| Formula | Space group | System | Functional | Remark | Result |
|---|---|---|---|---|---|
| step NH* + O* → OH* + N* on Si-terminated HfSi(210) with axes ordered b < c < a | - | - | rev-vdW-DF2 | this method missed its lab check | transition-state energy relative to the separately adsorbed reactants 1.80 eV |
| ZrSiO4 | I41/amd | F on O's site next to F on O's site, charge +1, spin 1/2, about C2 symmetry, nucleus: O with 1 Si at 1.63 Å and 2 Zr at 2.14 to 2.25 Å, 4.28 Å from the atom with the most spin, mean of 2 alike | hybrid DFT (HSE06) | this charge is never the stable one | isotropic hyperfine parameter a for ¹⁷O -1.05 MHz; anisotropic part b of the ¹⁷O hyperfine interaction (A∥ = a_iso + 2b) -0.15 MHz; CQ(¹⁷O) -2.74 MHz; EFG asymmetry (Vxx − Vyy)/Vzz 0.87; site spin magnetisation (Voronoi-cell integration) 0.001 electrons |
| Pt(111)/w-AlN(0001)/Pt(111) capacitor in short circuit | - | 8 cation planes thick, fcc Pt strained to fit the film, abrupt single-domain model, with 1 N added for each outermost cation at its top interface, polarized toward the top interface, at the interface that the polarization points toward | r2SCAN+rVV10 | not checked against measurements; an electrode reconstructed | areal density of N-N bonds 4.0 per nm²; shortest length of N-N bonds 1.30 Å; mean length of N-N bonds 1.30 Å |
| heavily doped AlAs (F-43m) with 1.56% substitution of As by Te ([Te] = 3.4×10²⁰ cm⁻³) | - | periodic dopants in the neutral charge state, lattice vectors of the r2SCAN-relaxed undoped host | DFT (r2SCAN) | the same calculation in HSE06 missed its lab check | change in optical m* on switching on spin-orbit coupling for the pristine host in the rigid-band approximation (RBA) at the same n-type carrier density 0.0 % |
| As dangling bond backed by one each of Al, Ga and In, with an S atom added, near the interface of Al₂O₃ on As-terminated In₀.₅Ga₀.₅As(001) | - | 0.8 Å deep in In₀.₅Ga₀.₅As, measured from interface 2, its As-terminated (001) bottom face adjoining Al₂O₃ | hybrid DFT (HSE06) | one site in one model; the defect moves or rebonds away from this site; the site was built around H, so may be tight; a lower structure may be missing; the passivant also bonds to other atoms; a nearby site is lower; a lower state of another sort isn't counted; not checked against measurements | energy gain on capture of a neutral S atom from vacuum (Fermi level at the centre of the In₀.₅Ga₀.₅As gap, positive if exothermic) 3.23 eV |
| amorphous Al₂O₃ with 7.2 F/nm² | - | ligand transfer F* + HCOOH → HCOO* + HF, which hands HCOO to a top Al atom (originally bonded to 2 O and 2 F), in-plane supercell area: 1.11 nm2 | RPBE//r2SCAN+rVV10 | not checked against measurements; one patch of a glass that a learned potential made; the ligand ends on another atom; the surface is metastable, as it has a lower form | ΔE (most strongly bound state found → separated products) 1.15 eV |
| Cl_O defect in a-Ga-Zn-O (Ga/Zn = 5/1) | - | at an O site with original Ga–O bond lengths of 1.84, 1.92 and 1.96 Å | hybrid DFT (HSE06) | a learned potential made the glass; not checked against measurements; one site in one model; one of its charges may have a lower form | (1+/1-) charge transition level below the CBM -0.43 eV |
| α-cristobalite SiO₂(101) slab with single (Q3) silanols at a coverage of 4.9 nm⁻² | - | Ga atom (bonded to 3 I, and to O of the surface) of intact adsorbed GaI3, 0.61 nm⁻² coverage | PBEsol ΔSCF on r2SCAN+rVV10 geometries | not checked against measurements | Ga 2p3/2 core-level shift with respect to Ga bound to 3 I atoms in gaseous GaI₃ -1.00 eV |
| LaCl3(10-10) | - | reaction La* + 3 Cl* + iPrOH(g) → La vacancy + LaCl2(OiPr)(g) + HCl(g) at a top La atom (originally bonded to 8 Cl), 1.96 nm² cell | HSE06-D3(BJ)//r2SCAN+rVV10 | r2SCAN+rVV10 missed its lab check on which materials etch | overall reaction energy, normalised to the number of atoms removed 5.52 eV |
| amorphous InGaZnO₄ | - | O atom (bonded to 1 In and 2 Zn; 2.97 Å from the defect) at an O vacancy with one H 2.2 Å away (charge -1; as H on metal; the missing O was bonded to 1 In, 1 Ga and 1 Zn; the metals nearest to the vacant site are In at 1.6 Å, Ga at 1.7 Å, Zn at 2.5 Å, Zn at 2.7 Å and Ga at 3.7 Å) | HSE06 on r2SCAN geometries | such values missed their lab check; a learned potential made the glass; metals trap two of the electrons, and in HSE06 such forms are almost never as stable as charge +1; the sign means little, as η is near 1 | ¹⁷O NMR quadrupolar coupling parameter C_Q 4.87 MHz |
| gallium nitride (GaN) | P6₃mc | recoil event initiated on the nitrogen sublattice, wurtzite-type, 192-atom supercell at 0 K, one trajectory with recoil energy 29.7 eV, recoil atom 4-fold coordinated by Ga, moving toward one bonding partner ~3° off their bond axis, 3° from head-on with a bonding partner, polar angle 71° from c, Ga atom 1.9 Å along the launch line and 0.1 Å off it | DFT (r2SCAN) | not checked against measurements | E_stored (relaxed defect configuration) 8.17 eV |
| polar orthorhombic ZrO₂ (space group 29) with cation-site Nd at 6.25% and compensating O vacancies on 1.56% of the O sublattice | - | (111) epitaxial film, +2% biaxial strain, alloy modeled by one Zr₃₀Nd₂O₆₃ SQS | r2SCAN+rVV10 | not checked against measurements | average clamped static dielectric constant 30.1; film k value (static, out-of-plane, fixed strain) 28.9; direction-averaged optical permittivity 4.99; static dielectric constant along the long a axis at fixed strain 23.0; ε22^S (static) 30.6; static relative permittivity εr along the polar c-axis at constant strain 36.7 |
| bare Mo(211) | - | recoil ejection of Mo from the surface, kick along the outward normal to the Mo atom, which has 12 Mo-Mo bonds to the surface and lies 1.05 Å below the highest atom, 0.97 nm² cell at 0 K | r2SCAN molecular dynamics | this method missed its lab check on differences between elements' cohesive energies | energy threshold for recoil-induced ejection (E_thr) 8.89 eV; threshold recoil energy divided by the unrelaxed removal energy 1.07 |
| a-InGaZnO (In:Ga:Zn = 10:1:1) | - | O atom (neighbours In at 2.13 Å (which has 5 O), In at 2.14 Å (5 O), In at 2.29 Å (5 O), In at 2.29 Å (5 O); 2.79 Å from the defect) at an O vacancy (charge +2; the missing O was bonded to 3 In and 1 Zn; nearest metals In at 2.0 Å, Zn at 2.2 Å, In at 2.2 Å, In at 2.9 Å and Zn at 3.1 Å) | HSE06 ΔSCF on r2SCAN geometries | not checked against measurements; a learned potential made the glass; includes a lasting rearrangement of the glass; without the cell's charged background, about 0.2 eV higher per unit of positive charge | EB(O 1s) − ⟨EB(O 1s, defect-free film)⟩ 0.68 eV |
| substrate-free HfO₂ film with a thickness of 8 cation layers, cut parallel to the (011) plane of the polar Pca21 crystal | - | polarization along c, per 37 Å² cell: 4 H₂O on each side, 1 H⁺ removed from the positive side and added to the negative side | r2SCAN on r2SCAN+rVV10 geometries | not checked against measurements; the bare film is only metastable | H₂O uptake energy per cell with respect to the clean slab (negative values favor uptake) -10.919 eV |
| HfZrO4 | Pc | Mg on Hf's site next to W on Hf's site, an ordered alloy, in its lowest form at each charge | DD-r2SCAN | not checked against measurements | relaxation volume ΔV_rel of the 0 charge state -3.6 Å^3; rate of change of formation energy with (001) in-plane biaxial tensile strain at charge 0 69 meV/%; strain derivative of the defect formation energy under uniaxial tension along [100], charge state 0 7 meV/% |
| a-InGaZnO (In:Ga:Zn = 3:1:1) | - | In atom (bonded to 5 O; 3.24 Å from the defect) at interstitial H (charge -1; as H on metal; nearest metals Zn at 1.7 Å, In at 1.8 Å, Zn at 2.8 Å, Ga at 3.1 Å and In at 3.2 Å) | LAK on r2SCAN geometries | such values missed their lab check, which had only other elements; a learned potential made the glass; usually not the lowest form at this charge | ¹¹⁵In NMR quadrupolar coupling parameter C_Q -211 MHz |
| OH⁻-induced splitting of the Mo–N bond in the oxidized molybdenum nitride surface model MoO₂(OH)-NHMoO₂OH under aqueous conditions | - | 3 additional explicit water molecules, 1 M etchant, hydrolysis | PBE0-D3(BJ)/SMD//B3LYP-D4 | this method missed its lab check; includes the metal's uptake of water; the metal may hold too few waters; forms with a further bridge, which can be much lower, were left out | Gibbs free energy of the reactant complex relative to the separated reactants at 25 °C -79.1 kJ mol⁻¹; relative Gibbs free energy of the Mo–N cleavage TS at 25 °C (separated reactants = 0) -73.9 kJ mol⁻¹; Gibbs energy ΔG of the post-reactive complex relative to the reactants at infinite separation (25 °C) -142.5 kJ mol⁻¹ |
| MoP(PF₃)₃* → MoP(PF₃)₂* + PF₃* on the Mo/N-terminated β-Mo₂N(001) surface | - | - | harmonic transition-state theory on r2SCAN+rVV10//rev-vdW-DF2 | the same calculation in rev-vdW-DF2 missed its lab check on barriers; the program warned about an electronic state; only an estimate, as no saddle converged | log10 of the forward rate constant in s⁻¹ at 200 °C 10.4; log10 of the forward rate constant in s⁻¹ at 300 °C 11.0; log10 of the forward rate constant in s⁻¹ at 400 °C 11.3; log10 of the reverse rate constant in s⁻¹ at 300 °C, per site at unit coverages 13.1 |
| the gas-phase ion-pair formation e⁻ + WCl4(OiPr)2 → WCl3(OiPr)2⁺ + Cl⁻ + e⁻ | - | - | ωB97M-V//ωB97X-D3(BJ) | not checked against measurements | thermodynamic energy threshold E_thr at 0 K 6.18 eV |
| a-InZnO (In:Zn = 5:1) | - | O atom (of a hydroxyl; neighbours Zn at 2.06 Å (which has 4 O), In at 2.23 Å (6 O), In at 2.28 Å (5 O); H at 0.982 Å; 0.98 Å from the defect) at interstitial H (charge +1; as a hydroxyl; nearest metals In at 2.4 Å, Zn at 2.5 Å, In at 2.6 Å, Zn at 2.9 Å and In at 3.2 Å) | r2SCAN with a full core hole | such values missed their lab check; a learned potential made the glass | O K-edge absorption onset shift relative to the same atom without the defect 1.89 eV; O K-edge NEXAFS centroid shift referenced to the same atom without the defect 0.86 eV |
| 4H-SiC | P63mc | P on Si's site next to Sc on Si's site, 4H polytype, charge +1, spin 1/2, on the quasi-cubic site of Si and the quasi-cubic site of Si, about C1 symmetry, nucleus: C with 4 Si at 1.88 to 1.90 Å, 2.8 Å from the atom with the most spin | hybrid DFT (HSE06) | - | carbon-13 contact hyperfine coupling 11.3 MHz; ¹³C anisotropic hyperfine parameter b (A∥ = a + 2b) 8.59 MHz; site spin magnetisation (Voronoi-cell integration) 0.075 electrons; atomic s spin population ρs (PAW sphere) 0.003 electrons; spin-up minus spin-down p occupation in the atom's PAW sphere 0.046 electrons |
| H_i defect in amorphous Sn-Zn oxide, cation ratio Sn:Zn = 1:1 | - | hydroxyl form, q = -1, O bound to Sn/Zn at 2.06/2.19 Å, next-closest O to H 2.02 Å away | DFT (r2SCAN) | a learned potential made the glass; this method's wavenumbers just missed their lab check | harmonic ν(O-H) 3713 cm^-1 |
| bixbyite indium oxide | Ia3̄ | N–Ti complex (N_O–Ti_In), charge +1, spin 1/2, on the In site with 6 O at a mean 2.19 Å, about C1 symmetry, nucleus: Ti with 5 O at 1.90 to 2.19 Å and 1 N at 2.02 Å, part of the defect, 2.02 Å from the atom with the most spin | PBEsol on HSE06 geometries | transition-metal guests' couplings missed their lab check; this charge is never the stable one | A_iso(⁴⁷Ti) 3.41 MHz; dipolar hyperfine constant T for ⁴⁷Ti (A∥ = a_iso + 2T) 0.17 MHz |
| gas-phase dissociative ionization e⁻ + BMe2(acac) → BMe2⁺ + acac + 2 e⁻ | - | acac: acetylacetonato | ωB97M-V//ωB97X-D3(BJ) | not checked against measurements | thermodynamic energy threshold E_thr at 0 K 11.53 eV |
| rutile SnO2 | P42/mnm | Ru on Sn's site, charge 0, spin 1, about D2h symmetry, nucleus: O with 3 Sn at 2.05 to 2.06 Å, 3.81 Å from the atom with the most spin, mean of 4 alike | DD-PBE0 on HSE06 geometries | - | isotropic hyperfine parameter a for ¹⁷O -0.86 MHz; anisotropic part b of the ¹⁷O hyperfine interaction (A∥ = a_iso + 2b) -0.34 MHz; CQ(¹⁷O) 6.53 MHz; site spin magnetisation (Voronoi-cell integration) 0.002 electrons |
| a-GeSe | - | reaction Ge-Se + CH3OH → Ge-OCH3 + H-Se of one molecule with one Ge-Se bond, at one 2.41 Å bond picked for a low transition state and for a low product, with the attacked Ge bonded to 1 Se and 3 Ge, and the leaving Se to 2 Ge at an angle of 113° to the bond | r2SCAN on r2SCAN+rVV10 geometries | the same calculation in r2SCAN+rVV10 missed its lab check on reaction energies; a learned potential made the glass; the attacked bond doesn't fully break | product-state energy with the free molecule plus empty glass as the zero of energy (negative = more stable) 0.84 eV |
| Ta₂AlC | P6₃/mmc | Ir diffusing interstitially | RPBE on r2SCAN geometries | not checked against measurements | in-plane migration barrier, (001) plane 0.46 eV; Em (3D), upper bound 9.55 eV; solution energy at the highest saddle point, relative to bulk Ir 0.94 eV |
| wurtzite AlN | P63mc | Li on Al's site, charge -1, spin 1/2, about C3v symmetry, nucleus: Al with 4 N at 1.85 to 1.91 Å, 4.92 Å from the atom with the most spin, mean of 3 alike | hybrid DFT (HSE06) | - | aluminum-27 nuclear quadrupole coupling eQV_zz/h -4.14 MHz; EFG asymmetry (Vxx − Vyy)/Vzz 0.27; site spin magnetisation (Voronoi-cell integration) 0.002 electrons; spin-up minus spin-down p occupation in the atom's PAW sphere 0.001 electrons; d-projected spin magnetization within the atom's PAW sphere 0.001 electrons |
| single W adatom on the Cu(111) surface whose outermost layer is one-quarter Pb | - | - | r2SCAN+rVV10 | not checked against measurements; the adatom is metastable, as it's lower once it enters or rearranges the surface; functionals disagree on its spin; the added element's arrangement is assumed | hopping barrier along the easiest diffusion direction 0.746 eV; E_exch, barrier for swapping with a top-layer atom 1.068 eV |
| monoclinic (P21/c) HfO2 with Sr on 6.25% of the cation sites and Mo on 6.25% of the cation sites | - | stress-free, one quasi-random Hf28Sr2Mo2O64 cell | r2SCAN+rVV10 | - | effective coordination number of oxygen 3.2; mean bond length around O 2.114 Å |
| hydroxylated wurtzite ZnO(0001) (5.6 bridging OH/nm²) | - | surface O atom (bonded to Zn, and to In of the adsorbate; accepting an H bond from O; 0.6 Å above the adsorbate-free surface's top heavy atom) beside the adsorbed product of the step O-In(NMe2)2* + H2O → O-In(NMe2)(OH)* + HNMe2 (earlier: In(NMe2)3 monomer binds at O-H and loses NMe2 as HNMe2), 0.92 nm⁻² coverage | r2SCAN ΔSCF on r2SCAN+rVV10 geometries | its lab check passed, but had no case like this; the slab has an unscreened polarization field; the slab's own field lowers the top's lines by roughly 0.2 eV against the substrate's; the product may have lower forms | binding energy Eb of the oxygen 1s level with respect to the vacuum level of the surface without adsorbates (calibrated to one measured line) 531.98 eV; XPS chemical shift of O 1s from the substrate component -1.30 eV; O 1s initial-state shift vs. the substrate line -1.30 eV |